With r²SCAN, we obtain for Fe3 Pt4 Si1 (I4/mmm, No. 139) a ΔH_f of -0.36 eV per atom.

Calculations on Ag2 Mn1 (C2/m, No. 12) (+1.5% biaxial strain parallel to (010), zero out-of-plane strain) with PBEsol yield an electronic density of states near the Fermi level (within about 0.2 eV) of 0.568 states/eV per atom, a largest local magnetic moment (spin contribution) of 3.836 Bohr magnetons, a strain-induced change in total energy of 4.692 meV per atom and an average in-plane stress (tensile positive) of 3.177 GPa.